1. AgTlI₂(100) surface (I4/mcm, no. 140), 4.1 Å film: sX-LDA calculated direct gap E_g,dir 2.671 eV
2. CoC4N2H8O4 (C2/m), neutral C vacancy (3-fold site), 38-atom cell: r2SCAN+D3(BJ) average displacement of first-nearest-neighbor atoms away from the defect site -1.108 Å, maximum host-atom displacement Δr_max 1.327 Å
3. SrPtGa(112̄0) surface (P6̄m2, no. 187), 6.5 Å film: DFT (PBEsol) E_surf 1.03 J m⁻²
4. Mg₄NiO₅(100) surface (C2/m, no. 12), 12.8 Å film: hybrid DFT (HSE06) net magnetic moment μ 0.20 Bohr magnetons per atom
5. TaWSSe₃ (P3m1, no. 156), scandium dopant on a tungsten site (next to 6 Se), 1 in 6: HSE06+D3(BJ) DOS within ~0.4 eV of E_F 0.364 states/eV per atom
6. In₅Sn₃ (P4/mmm, no. 123), silicon dopant on an indium site (site 1 of 3), 1 in 20: DFT (LDA) DOS within ~0.4 eV of E_F 0.476 states/eV per atom
7. TiRhCu₂ (I4/mmm, no. 139): WC calculated band gap E_g 0.00 eV
8. MnRhAs (P6₃mc, no. 186): MS1 (remark: doubtful: it includes the strain energy of another functional's geometry) formation energy per atom -0.42 eV/atom